According to r²SCAN+rVV10, a cluster of 2 Cu atoms on the bare GaN(10-10) surface (most stable of the structures adsorbed flat) (remark: the flat form isn't level) has a d_min(Cu-Cu) in the cluster of 2.26 angstrom, a shortest distance to a surface N atom of 1.89 angstrom, a net atomic charge summed over the cluster, Bader method of 0.22 e, a net spin magnetization of the cluster by Hirshfeld partitioning of 0.0 μ_B and an adhesion energy of the cluster to the support, without cluster relaxation energy (positive = attractive) of 3.53 eV.
According to r²SCAN+rVV10, a 4-atom Cu cluster on bare CoSi2(111), ending in a Si-Co-Si trilayer (most stable of the structures adsorbed flat) (remark: the flat form isn't level) has a d_min(Cu-Cu) in the cluster of 2.43 angstrom, a shortest distance to a surface Si atom of 2.31 angstrom, a net atomic charge summed over the cluster, Bader method of -0.06 e, a net spin magnetization of the cluster by Hirshfeld partitioning of 0.0 μ_B and an adhesion energy of the cluster to the support, without cluster relaxation energy (positive = attractive) of 12.59 eV.
According to PBEsol, a 5-atom Cu cluster on θ-TaN(0001), with a full layer of NH in the places of the next N (lowest flat-lying form) (remark: a lower flat form between the capping groups may have been missed; an idealized termination) has a d_min(Cu-Cu) in the cluster of 2.28 angstrom, a shortest distance to a surface H atom of 2.20 angstrom, a net atomic charge summed over the cluster, Bader method of -0.17 e, a net spin magnetization of the cluster by Hirshfeld partitioning of 0.0 μ_B and an adhesion energy of the cluster to the support, without cluster relaxation energy (positive = attractive) of 0.94 eV.
At the PBEsol level, a 2-atom Cu cluster on bare TiN(111), ending in Ti (lowest flat-lying form) (remark: the program warned about an electronic state; the slab's magnetism may be an artefact) shows a d_min(Cu-Cu) in the cluster of 2.57 angstrom, a shortest distance to a surface Ti atom of 2.46 angstrom, a net atomic charge summed over the cluster, Bader method of -1.25 e, a net spin magnetization of the cluster by Hirshfeld partitioning of 0.2 μ_B and an adhesion energy of the cluster to the support, without cluster relaxation energy (positive = attractive) of 5.89 eV.
According to r²SCAN+rVV10, a 2-atom copper cluster supported on monolayer HfS2 in the 1T phase (energetically preferred 3D or upright adsorption geometry) has a d_min(Cu-Cu) in the cluster of 2.27 angstrom, a shortest distance to a surface S atom of 2.25 angstrom, a net atomic charge summed over the cluster, Bader method of 0.33 e, a net spin magnetization of the cluster by Hirshfeld partitioning of 0.0 μ_B and an adhesion energy of the cluster to the support, without cluster relaxation energy (positive = attractive) of 1.94 eV.
At the r²SCAN+rVV10 level, a 5-atom copper cluster adsorbed on the α-cristobalite SiO2(101) surface bearing 2.4 trimethylsiloxy and 2.4 OH groups per nm² (energetically preferred 3D or upright adsorption geometry) (remark: may include a change of the surface itself; an atom lies within the surface) shows a d_min(Cu-Cu) in the cluster of 2.27 angstrom, a shortest distance to a surface H atom of 1.87 angstrom, a net atomic charge summed over the cluster, Bader method of 0.08 e, a net spin magnetization of the cluster by Hirshfeld partitioning of 0.8 μ_B and an adhesion energy of the cluster to the support, without cluster relaxation energy (positive = attractive) of 2.09 eV.
According to r²SCAN+rVV10, a cluster of 4 Cu atoms on the bare TaC(100) surface (energetically preferred 3D or upright adsorption geometry) has a d_min(Cu-Cu) in the cluster of 2.27 angstrom, a shortest distance to a surface C atom of 1.89 angstrom, a net atomic charge summed over the cluster, Bader method of -0.14 e, a net spin magnetization of the cluster by Hirshfeld partitioning of 0.0 μ_B and an adhesion energy of the cluster to the support, without cluster relaxation energy (positive = attractive) of 6.45 eV.
According to r²SCAN+rVV10, adsorbed Cu cluster of size n = 6 on an isolated MoS2 monolayer with a 1/16 fraction of S vacancies in its top S plane (most stable of the structures adsorbed flat) (remark: the flat form isn't level) has a d_min(Cu-Cu) in the cluster of 2.30 angstrom, a shortest distance to a surface S atom of 2.25 angstrom, a net atomic charge summed over the cluster, Bader method of 1.09 e, a net spin magnetization of the cluster by Hirshfeld partitioning of 0.0 μ_B and an adhesion energy of the cluster to the support, without cluster relaxation energy (positive = attractive) of 5.87 eV.
According to r²SCAN+rVV10, 3-atom Cu cluster on the Ta(110) surface (energetically preferred 3D or upright adsorption geometry) has a d_min(Cu-Cu) in the cluster of 2.32 angstrom, a shortest distance to a surface Ta atom of 2.55 angstrom, a net atomic charge summed over the cluster, Bader method of -0.91 e, a net spin magnetization of the cluster by Hirshfeld partitioning of 0.0 μ_B and an adhesion energy of the cluster to the support, without cluster relaxation energy (positive = attractive) of 6.74 eV.
According to r²SCAN+rVV10, Cu_2/Cl:Si(100)-(2×1), each dimer atom singly Cl-capped (energetically preferred 3D or upright adsorption geometry) has a d_min(Cu-Cu) in the cluster of 2.23 angstrom, a shortest distance to a surface Cl atom of 2.28 angstrom, a net atomic charge summed over the cluster, Bader method of 0.24 e, a net spin magnetization of the cluster by Hirshfeld partitioning of 0.0 μ_B and an adhesion energy of the cluster to the support, without cluster relaxation energy (positive = attractive) of 0.98 eV.
According to PBEsol, 6-atom Cu cluster on the Rh(111) surface (most stable of the structures adsorbed flat) has a d_min(Cu-Cu) in the cluster of 2.50 angstrom, a shortest distance to a surface Rh atom of 2.47 angstrom, a net atomic charge summed over the cluster, Bader method of 0.55 e, a net spin magnetization of the cluster by Hirshfeld partitioning of 0.0 μ_B and an adhesion energy of the cluster to the support, without cluster relaxation energy (positive = attractive) of 10.93 eV.
According to r²SCAN+rVV10, 5-atom Cu cluster on the Ru(0001) surface (energetically preferred 3D or upright adsorption geometry) has a d_min(Cu-Cu) in the cluster of 2.39 angstrom, a shortest distance to a surface Ru atom of 2.48 angstrom, a net atomic charge summed over the cluster, Bader method of 0.14 e, a net spin magnetization of the cluster by Hirshfeld partitioning of 0.0 μ_B and an adhesion energy of the cluster to the support, without cluster relaxation energy (positive = attractive) of 10.06 eV.
According to r²SCAN+rVV10, a cluster of 6 Cu atoms on a WSe2 monolayer (energetically preferred 3D or upright adsorption geometry) has a d_min(Cu-Cu) in the cluster of 2.33 angstrom, a shortest distance to a surface Se atom of 2.39 angstrom, a net atomic charge summed over the cluster, Bader method of 0.43 e, a net spin magnetization of the cluster by Hirshfeld partitioning of 0.0 μ_B and an adhesion energy of the cluster to the support, without cluster relaxation energy (positive = attractive) of 3.02 eV.
At the r²SCAN+rVV10 level, Cu6/Cu(111) (energetically preferred 3D or upright adsorption geometry) shows a d_min(Cu-Cu) in the cluster of 2.34 angstrom, a shortest distance to a surface Cu atom of 2.33 angstrom, a net atomic charge summed over the cluster, Bader method of 0.03 e, a net spin magnetization of the cluster by Hirshfeld partitioning of 0.0 μ_B and an adhesion energy of the cluster to the support, without cluster relaxation energy (positive = attractive) of 9.16 eV.
At the r²SCAN+rVV10 level, a 5-atom copper cluster supported on bare β-Si3N4(0001) (energetically preferred 3D or upright adsorption geometry) (remark: the surface is metastable, as it has a lower form) shows a d_min(Cu-Cu) in the cluster of 2.33 angstrom, a shortest distance to a surface N atom of 1.89 angstrom, a net atomic charge summed over the cluster, Bader method of 0.98 e, a net spin magnetization of the cluster by Hirshfeld partitioning of 0.5 μ_B and an adhesion energy of the cluster to the support, without cluster relaxation energy (positive = attractive) of 10.77 eV.
According to r²SCAN+rVV10, an adsorbed copper cluster of 3 atoms on clean monoclinic ZrO2(-111) (most stable of the structures adsorbed flat) has a d_min(Cu-Cu) in the cluster of 2.29 angstrom, a shortest distance to a surface O atom of 1.89 angstrom, a net atomic charge summed over the cluster, Bader method of 0.17 e, a net spin magnetization of the cluster by Hirshfeld partitioning of 0.6 μ_B and an adhesion energy of the cluster to the support, without cluster relaxation energy (positive = attractive) of 3.52 eV.
At the r²SCAN+rVV10 level, Cu_6 on unpassivated Ge(100) p(2×2) (buckled-dimer reconstruction) (energetically preferred 3D or upright adsorption geometry) (remark: an atom lies within the surface) shows a d_min(Cu-Cu) in the cluster of 2.38 angstrom, a shortest distance to a surface Ge atom of 2.37 angstrom, a net atomic charge summed over the cluster, Bader method of 0.34 e, a net spin magnetization of the cluster by Hirshfeld partitioning of 0.0 μ_B and an adhesion energy of the cluster to the support, without cluster relaxation energy (positive = attractive) of 10.33 eV.